Computed values

formula, theory, remark, result
cubic RuSi (100)/tetragonal CaO₂ (001), r2SCAN+rVV10, -, separation work 3.47 J/m^2; shortest film–substrate distance 1.65 Å; interface dipole potential step ΔV 0.503 eV
"trigonal Ge₂Sb₂Te₅ (0001)/cubic Si (110), lattice match 2", r2SCAN+rVV10, -, separation work 0.985 J/m^2; shortest film–substrate distance 2.52 Å; interface dipole potential step ΔV 0.137 eV
δ-Ni₂Si (101)/pyrite-type PdAs₂ (111), r2SCAN+rVV10, -, separation work 2.63 J/m^2; shortest film–substrate distance 2.28 Å; contact potential difference (CPD) 0.451 eV
"P4/mmm NbIr(101) on Fm-3m LaTe(100), fit 2", r2SCAN+rVV10, -, separation work 2.33 J/m^2; shortest film–substrate distance 2.87 Å; contact potential difference (CPD) 1.39 eV
P63/mmc V2AlC(10-10) on Pnma LaAsTe(101), r2SCAN+rVV10, this method failed a lab check: work of separation, separation work 1.38 J/m^2
L12 HfIr₃ (111)/cubic YIr₂ (111), r2SCAN+rVV10, -, separation work 4.75 J/m^2; shortest film–substrate distance 2.60 Å; contact potential difference (CPD) 1.49 eV
Fm-3m Cu(100) on Pm-3m RbAu(100), r2SCAN+rVV10, this method failed a lab check: work of separation, separation work 1.43 J/m^2
"hexagonal Ti₂AlC (0001)/orthorhombic LiC (101), lattice match 2", r2SCAN+rVV10, this method failed a lab check: work of separation, separation work 2.60 J/m^2
hexagonal TaS₂ (0001)/tetragonal NbO₂ (100), r2SCAN+rVV10, this method failed a lab check: work of separation, separation work 0.525 J/m^2
cubic TiN (100)/hexagonal CaIn₂P₂ (0001), r2SCAN+rVV10, this method failed a lab check: work of separation, separation work 1.28 J/m^2
Ag (001)/N-terminated TaN (101̄2) (tungsten carbide type), r2SCAN+rVV10, -, ideal work of separation (W_sep) 1.25 J/m^2; work of adhesion Wad (at most 2γ_metal) 1.25 J/m^2; Young's contact angle 91.9 °; interfacial spacing d 1.87 Å
P63/m Si3N4(10-10) on Fd-3m Ge(110), r2SCAN+rVV10, -, separation work 2.12 J/m^2; shortest film–substrate distance 1.90 Å; interface dipole potential step ΔV 1.47 eV
cubic YN (100)/tetragonal ZrO₂ (001), r2SCAN+rVV10, -, separation work 1.79 J/m^2; shortest film–substrate distance 2.19 Å; interface dipole potential step ΔV -1.92 eV
cubic CdSe (110)/tetragonal Ba₂OTe (001), r2SCAN+rVV10, -, separation work 0.353 J/m^2; shortest film–substrate distance 2.91 Å; interface dipole potential step ΔV 1.52 eV
"cubic NaCl (100)/orthorhombic BaSiN₂ (010), lattice match 2", r2SCAN+rVV10, -, separation work 0.385 J/m^2; shortest film–substrate distance 2.61 Å; interface dipole potential step ΔV 1.27 eV
tetragonal CdZnTe₂ (100) [zincblende (110)]/orthorhombic Ba₂ZnAs₂ (010), r2SCAN+rVV10, -, separation work 0.506 J/m^2; shortest film–substrate distance 2.77 Å; interface dipole potential step ΔV 1.81 eV
Pnma MoO3(100) on F-43m ZnTe(100), r2SCAN+rVV10, -, separation work 0.327 J/m^2; shortest film–substrate distance 2.01 Å; interface dipole potential step ΔV 1.48 eV
hexagonal PtSn (101̄1)/tetragonal InGaSb₂ (001) [zincblende (100)], r2SCAN+rVV10, this method failed a lab check: work of separation, separation work 1.87 J/m^2
P-4m2 CdZnTe2(001) [zincblende (100)] on P212121 As2O5(100), r2SCAN+rVV10, -, separation work 1.49 J/m^2; shortest film–substrate distance 1.96 Å; interface dipole potential step ΔV -1.21 eV
I41/amd Sn(110) on Cmcm Fe3Al2Si4(010), r2SCAN+rVV10, -, separation work 2.15 J/m^2; shortest film–substrate distance 2.53 Å; contact potential difference (CPD) 0.460 eV
monoclinic Nb₂O₅ (111)/tetragonal Zr₃GeO₈ (001), r2SCAN+rVV10, -, separation work 1.30 J/m^2; shortest film–substrate distance 2.18 Å; interface dipole potential step ΔV -0.00810 eV
orthorhombic SrSn (010)/δ-Ni₂Si (101), r2SCAN+rVV10, -, separation work 1.63 J/m^2; shortest film–substrate distance 2.65 Å; contact potential difference (CPD) -2.75 eV
Fm-3m Ag(110) on I-42d AgAlSe2(101), r2SCAN+rVV10, this method failed a lab check: work of separation, separation work 1.24 J/m^2
cubic CoAl (110)/cubic Fe (110), r2SCAN+rVV10, -, separation work 5.64 J/m^2; shortest film–substrate distance 2.44 Å; contact potential difference (CPD) -0.0311 eV
tetragonal Ni₃P (110)/cubic TiN (100), r2SCAN+rVV10, -, separation work 2.46 J/m^2; shortest film–substrate distance 1.96 Å; contact potential difference (CPD) 2.05 eV
P63/mmc V2GaC(0001) on Pm-3m TmTl(111), r2SCAN+rVV10, -, separation work 2.80 J/m^2; shortest film–substrate distance 2.84 Å; contact potential difference (CPD) 0.564 eV
P4/mmm NbIr(100) on Fd-3m ZrMo2(100), r2SCAN+rVV10, -, separation work 5.39 J/m^2; shortest film–substrate distance 2.52 Å; contact potential difference (CPD) 0.696 eV
orthorhombic GeS (100)/tetragonal GeO₂ (100), r2SCAN+rVV10, -, separation work 0.321 J/m^2; shortest film–substrate distance 2.94 Å; interface dipole potential step ΔV -0.743 eV
monoclinic ZrSe₃ (001)/trigonal CaZn₂As₂ (0001), r2SCAN+rVV10, -, separation work 0.606 J/m^2; shortest film–substrate distance 2.63 Å; interface dipole potential step ΔV 0.464 eV
cubic ZnGa₂O₄ (100)/cubic Th₃P₄ (100), r2SCAN+rVV10, -, separation work 2.58 J/m^2; shortest film–substrate distance 2.14 Å; interface dipole potential step ΔV 2.02 eV
orthorhombic Ag₂SO₄ (111)/zircon-type ZrSiO₄ (110), r2SCAN+rVV10, -, separation work 0.901 J/m^2; shortest film–substrate distance 2.14 Å; interface dipole potential step ΔV -1.42 eV
rhombohedral KLaTe₂ (101̄4)/tetragonal SnO₂ (100), r2SCAN+rVV10, -, separation work 1.02 J/m^2; shortest film–substrate distance 2.35 Å; interface dipole potential step ΔV -1.38 eV